LAK + Landauer transport predicts that the Σ3 (55$\bar{1}$)/(117)[1$\bar{1}$0] asymmetric tilt interface of CsCl-structured NiAl (remark: the same calculation in r2SCAN missed its lab check on pure metals' clean boundaries; a lower structure may exist) has a specific resistance of 0.744 fΩ m², a mean electron reflection probability (incident from the (55-1) grain) of 44.5 %, a mean electron reflection probability (incident from the (117) grain) of 41.3 % and a Landauer conductance per area of 0.5767 ×10¹⁵ S/m².
r²SCAN predicts that H at an interstitial site in low-density amorphous InGaZnO$_4$, ρ = 4.75 g cm⁻³ (structure 7, 168 atoms per cell, E$_F$ = E$_C$, μ = ½E(H$_2$)) (remark: a learned potential made the glass; not checked against measurements; includes a lasting rearrangement of the glass) has a formation energy at the most stable site (charge -1, as a hydroxyl beside two trapped electrons) of -0.78 eV.
DD-RSH-CAM gives interstitial Mo in zinc-blende GaSb (F-43m) (remark: a lower state may be missing; this method missed its lab check) a lowest stable charge of 0.00 e.
r²SCAN+rVV10 gives OH adsorbed on hydroxylated bixbyite In2O3(111), with 3.4 bridging OH per nm² (coverage 0.56 × 10¹⁴ cm⁻², molecular state) (remark: a bond of the surface opens) a net Bader charge on the adsorbate of -0.67 e, a vacuum level shift on adsorption of 0.16 eV and a magnitude of the adsorbate's Hirshfeld spin moment of 0.01 μB.
harmonic transition-state theory on rev-vdW-DF2 gives the reaction Ir(MeCp)(cod)* → Ir(cyclo[CCH2CH2CHCHCH2CH2CH])(MeCp)* + H* on Ir(211) (cod: 1,5-cyclooctadiene) (remark: this method missed its lab check on barriers) a log10 of the forward rate constant in s⁻¹ (200 °C) of 10.7, a log10 of the forward rate constant in s⁻¹ (300 °C) of 11.1, a log10 of the forward rate constant in s⁻¹ (400 °C) of 11.4, a log10 of the backward rate constant in s⁻¹ (300 °C, per site at unit coverages) of -3.1 and a log10 of the reaction probability per collision from the gas (300 °C) of 0.0.
rev-vdW-DF2 predicts that the splitting of surface-bound MoNBr$_2$ into surface-bound MoNBr and one bromine adatom on the (001) face of beta-Mo$_2$N terminated by molybdenum and nitrogen (remark: this method puts whole depositions too far uphill) has a reaction energy (each species adsorbed separately) of -0.48 eV.
HSE06 predicts that interstitial hydrogen in amorphous gallium zinc oxide (Ga:Zn = 5:1) (remark: a learned potential made the glass; the activation energy is too high, to judge by measurements) has a standard deviation over samples of the long-range migration barrier from the deepest site (charge +1) of 0.31 eV.
r²SCAN-D4/SMD//B3LYP-D4 with no outer waters and a literature proton hydration energy gives the aqueous half-reaction [Cu(CHO2)(H2O)5]⁺ + e⁻ ⇌ [Cu(CHO2)(H2O)2] + 3 H2O (ligand, in any protonation state: formate) (remark: the same calculation in ωB97M-V/SMD missed its lab check; the method's mean absolute error on like measurements is 0.26 V) a standard reduction potential vs SHE of 0.16 V.
optB88-vdW//r²SCAN+rVV10 predicts that the reaction N-H* + Ru(PhEt)(Et-chd) → N-Ru(Et-chd)(PhEt·H)* (Ru(PhEt)(Et-chd) = (1-ethyl-1,4-cyclohexadiene)(ethylbenzene)ruthenium) on amorphous Si3N4 with 4.3 NH2 and 4.3 NH per nm² (1.16 nm² cell) (remark: not checked against measurements; its edge-sharing tetrahedra may be unusually reactive; one patch of a glass that a learned potential made; the reference surface relaxed to a lower form; the slab has a lower form) has a reaction energy (from the separated reactants to the adsorbed products) of -0.04 eV.
ωB97M-V/C-PCM//B3LYP-D4 predicts that the aqueous HCl + Zr(OH)$_3$(OZr(OH)$_3$) reaction that gives ZrCl(OH)$_3$ + Zr(OH)$_4$ (undissociated solutes at 1 mol L⁻¹ in pure water, no explicit solvent molecules) (remark: checked against only a few measurements) has a Gibbs energy of reaction at 25 °C of -39.5 kJ/mol.
LC-ωPBE-D3(BJ)/SMD//B3LYP-D4 with no outer waters gives the aqueous conversion of [Hg(NH3)3(H2O)2]²⁺ (trigonal bipyramidal, singlet) to [Hg(NH3)3(H2O)]²⁺ (tetrahedral, singlet) (balanced by liquid water) (remark: not checked against measurements) a standard Gibbs energy change at 25 °C of -8.0 kJ/mol.
r²SCAN-D4/SMD//B3LYP-D4 predicts that the aqueous cleavage of the Si-Si bond of SiH3-SiH3 (a cluster model of silicon) by water (helped by H3PO4) (explicit solvation by 3 extra waters, 1 molar etchant, direct channel, not via an adduct) (remark: this method missed its lab check) has a Gibbs energy barrier at 25 °C (largest rise from the reactants or any minimum reached first) of 138.4 kJ/mol and a log10 of the Eyring rate per bond in s⁻¹ (25 °C, 1 mol/L of etchant) of -11.5.
PBEsol on r²SCAN+rVV10 geometries gives rutile TiO2 with 1 Sc for Ti and 1 Ta for Ti in 8 formula units (lowest arrangement found, stress-free, space group Cm, the ideal rutile cell's axes a ≤ b) (remark: not checked against measurements; functionals give different space groups) a mean Born effective charge of Ta along a of 7.27 e, a mean Born effective charge of Ta along b of 7.27 e, a mean Born effective charge of Ta along c of 8.66 e, a mean Born effective charge of O along a of -2.99 e, a mean Born effective charge of O along b of -2.99 e and a mean Born effective charge of O along c of -3.54 e.
r²SCAN+rVV10//rev-vdW-DF2 predicts that SiCl$_2$OH(a) → SiCl$_2$(a) + OH(a) at the Si-terminated WSi$_2$(112) surface, tetragonal polymorph (remark: not checked against measurements) has a reaction energy (each species adsorbed separately) of -0.21 eV.
RPBE-D3//r²SCAN+rVV10 predicts that XeF2 adsorbed on Si(100)-(2×1), with one Cl on each dimer atom (coverage 0.85 per nm², reacted: split into Xe (unbound) and 2 × F (on Si), 2 Xe-F bonds opened) (remark: not checked against measurements; other products may be lower) has a reactive adsorption energy from the gas (negative if exothermic) of -5.49 eV.
transition-state theory on r²SCAN+rVV10 predicts that the reaction O-[C4H12NSi]* + RuCp2 → O-Ru(C5H5)* + [C4H12NSi]C5H5 (RuCp2 = bis(cyclopentadienyl)ruthenium) at a full inhibitor layer of bis(dimethylamino)dimethylsilane (bound by SiMe2(NMe2)2 + H* → SiC4H12N* + C2H7N; 2.1 per nm²), less one molecule per cell, on OH-terminated amorphous SiO$_2$ (4.1 OH nm⁻²) (1.45 nm² supercell, gas pressure 10 Pa) (remark: not checked against measurements; a higher saddle may lie on the way; from a constrained structure, not a true saddle; one patch of a glass that a learned potential made; the reference layer relaxed to a lower form; the slab has a lower form; with estimated vibrations) has a log10 of the net rate per site in s⁻¹, ignoring competing reactions (150 °C) of -36.9, a log10 of the net rate per site in s⁻¹, ignoring competing reactions (250 °C) of -30.0 and a log10 of the net rate per site in s⁻¹, ignoring competing reactions (350 °C) of -25.3.
PBE0-D3(BJ)//ωB97X-D3(BJ) predicts that cleavage of the B(CF$_3$)$_2$–CF$_3$ bond in gas-phase B(CF$_3$)$_3$ (remark: not checked against measurements) has a bond dissociation energy at 0 K of 4.11 eV.
r²SCAN on HSE06 geometries gives the point defect Al$_{\mathrm{Si}}$ in N$_2$OSi$_2$ (Cmc2$_1$, no. 36) (charge 0, spin 1/2, about C1 symmetry, nucleus: Al with 1 O at 1.69 Å and 3 N at 1.80 to 1.93 Å, part of the defect, 1.93 Å from the atom with the most spin) (remark: the isotropic part lacks core polarization) an isotropic ²⁷Al hyperfine coupling a of -19.7 MHz and an axial ²⁷Al hyperfine coupling b (A∥ = a + 2b) of 0.40 MHz.
ωB97M-V//r²SCAN+rVV10 predicts that the ligand transfer F* + AlCl(CH3)2 → Cl* + AlF(CH3)2, which hands Cl to a top Al atom (originally bonded to 5 F) on amorphous AlF$_3$ (periodic surface cell, 1.39 nm² in area) (remark: r2SCAN+rVV10 missed its lab check on barriers; a higher saddle may lie on the way; a lower path may exist; one site of one small amorphous model; the barrier may be largely the molecule's release from another site) has an activation barrier (from the adsorbed state) of 0.94 eV, a transition-state energy (relative to the separated reactants) of -1.13 eV, a reverse barrier (from the adsorbed products) of 0.09 eV and an overall barrier (largest rise from any state to a later one, desorption included) of 2.14 eV.
r²SCAN predicts that MoSi$_2$ (I4/mmm, no. 139) (C11b phase, pure shear stress on the (001) plane in the [100] direction) has a true shear stress (at 1.4% shear strain) of 2.98 GPa, a true shear stress (at 3.5% shear strain) of 7.44 GPa, a true shear stress (at 7% shear strain) of 14.7 GPa, a true shear stress (at 10.5% shear strain) of 21.3 GPa, a true shear stress (at 14% shear strain) of 27.2 GPa and a true shear stress (at 17.5% shear strain) of 32.3 GPa.
GGA-PBEsol gives randomly placed interstitial H atoms in Al3Sc (Pm-3m) (2.9 per 100 lattice sites, begun on the site that a learned potential chose) (remark: the interstitials may not be on their most stable site) a shortest distance from H to the nearest H of 2.34 Å, a shortest distance from H to the nearest Sc of 1.91 Å, a shortest distance from H to the nearest Al of 1.83 Å, a shortest distance from Sc to the nearest Sc of 4.04 Å, a shortest distance from Sc to the nearest Al of 2.80 Å and a shortest distance from Al to the nearest Al of 2.71 Å.
scalar-relativistic r²SCAN gives a free pair of neutral argon and yttrium atoms (energetically lowest electronic state obtained) an energy of the next electron configuration found above the lowest (2.6 Å apart) of 0.13 eV, an energy of the next electron configuration found above the lowest (2.8 Å apart) of 0.15 eV, an energy of the next electron configuration found above the lowest (3 Å apart) of 0.14 eV, an energy of the next electron configuration found above the lowest (3.25 Å apart) of 0.12 eV and an energy of the next electron configuration found above the lowest (3.5 Å apart) of 0.09 eV.
transition-state theory on optB88-vdW//r²SCAN+rVV10 predicts that the reaction O-H* + HfCl4 → O-HfCl3* + HCl at a full inhibitor layer of 3-hexyne (bound by hexyne + H* → C6H11*; 2.5 per nm²), less one molecule per cell, on OH-terminated amorphous HfO$_2$ (6.7 OH nm⁻²) (1.19 nm² supercell, gas pressure 10 Pa) (remark: not checked against measurements; one patch of a glass that a learned potential made; with estimated vibrations) has a Arrhenius activation energy of the reaction from the adsorbed state (250 °C) of 0.35 eV, a log10 of the rate constant of the reaction from the adsorbed state in s⁻¹ (250 °C) of 9.7, a log10 of the reverse rate constant in s⁻¹ (250 °C) of 7.3, a Arrhenius activation energy of desorption of the gaseous product (250 °C) of 0.50 eV, a log10 of the rate constant of desorption of the gaseous product in s⁻¹ (250 °C) of 9.5 and a log10 of the reaction probability per collision (250 °C) of 0.0.
r²SCAN+rVV10 predicts that a short-circuited Pt(001)/BaTiO$_3$(001)/Pt(001) capacitor with a tetragonal P4mm film (17-cation-layer film, TiO$_2$ termination, biaxial epitaxial strain of -1%, fcc-Pt strained to the film lattice, abrupt monodomain model) (remark: not checked against measurements; carriers spilled into the film in r2SCAN+rVV10, so barriers and fields reflect a pinned band edge, not the interface) has an out-of-plane polarization in the film's middle as a share of the bulk's of 83 %.
r²SCAN + transition-state theory with a kT/h prefactor gives a silicon dangling bond with three oxygen back bonds near the interface between SiO$_2$ and the polar surfaces of 4H-SiC (4.6 Å into the amorphous SiO2 from interface 1, the Si face, (0001), of 4H-SiC against SiO2, total charge +1, reaction: Si-H + H on an anion → bare Si + H2) (remark: one path at one site in one model; the bonds that change differ from those named; the same calculation in HSE06 missed its lab check) a log10 of the zero-point-corrected forward rate per second (at 125 °C) of 0.5, a log10 of the zero-point-corrected forward rate per second (at 400 °C) of 5.8, a log10 of the zero-point-corrected reverse rate per second (at 125 °C) of 3.7 and a log10 of the zero-point-corrected reverse rate per second (at 400 °C) of 7.7.
r²SCAN predicts that Ba on Zr's site in monoclinic ZrO2 (P21/c) (charge -2, atom: Zr with 7 O at 1.94 to 2.28 Å, 4.0 Å from the defect) (remark: HSE06 may give another structure) has a Bader charge of Zr (ground state) of 2.62 e and a change in the Bader charge of Zr (from the perfect crystal) of -0.04 e.
scalar-relativistic CCSD(T) gives a free pair of neutral magnesium and technetium atoms (lowest-energy state found, with respect to the isolated atoms) (remark: not checked against measurements) an interaction energy (2.4 Å apart) of 0.262 eV.
DD-PBE0 on HSE06 geometries gives the point defect F$_{\mathrm{As}}$ in cubic AsGa (charge +1, spin 1/2, about Cs symmetry, nucleus: Ga with 4 As at 2.45 to 2.47 Å, 4.06 Å from the atom with the most spin) (remark: this charge is never the stable one; the isotropic part lacks core polarization) an isotropic ⁶⁹Ga hyperfine coupling a of 100 MHz and an axial ⁶⁹Ga hyperfine coupling b (A∥ = a + 2b) of 4.65 MHz.
HSE06 on r²SCAN geometries gives a Ga atom (bonded to 5 O; 2.95 Å from the defect) at interstitial H (charge -1; as a hydroxyl; nearest metals Ga at 2.4 Å, In at 2.5 Å, Ga at 2.8 Å, Ga at 2.9 Å and In at 3.0 Å) in In-Ga-Zn oxide (amorphous, 1:2:1 metal atomic ratio) (remark: such values missed their lab check; a learned potential made the glass; it may ionize in a larger cell; metals trap two of the electrons, and in HSE06 such forms are almost never as stable as charge +1; includes a lasting rearrangement of the glass) a quadrupole coupling C_Q of ⁷¹Ga of -16.1 MHz.
a collision-limit estimate on CCSD(T)//PBE0-D3(BJ) gives the gas-phase reaction Cu(hfac)(PF3) → Cu(hfac) + PF3 (hfac: hexafluoroacetylacetonato) (remark: not checked against measurements) a log10 of an upper bound on the high-pressure rate constant in s⁻¹ (200 °C) of 2.7, a log10 of an upper bound on the high-pressure rate constant in s⁻¹ (300 °C) of 5.4 and a log10 of an upper bound on the high-pressure rate constant in s⁻¹ (400 °C) of 7.3.
HSE06 gives interstitial O in a stack of orthorhombic Hf0.5Zr0.5O2 between TiN(111) electrodes with 5.6 more O per nm² (d = 1.2 Å from the electrode's outermost plane, interface 1, 6.3×10¹³ cm^-2) (remark: one site in one model; the defect moves or rebonds away from this site; run without spin) a number of Bader electrons that the electrode gains from the defect of -0.01 and a Bader charge of the O atom of -1.41 e.
r²SCAN-D4//ωB97X-D3(BJ) gives gaseous GaMeI2 (name: diiodo(methyl)gallium) (remark: this method's mean absolute error is over its lab check's limit) a vertical ionization energy of 8.96 eV.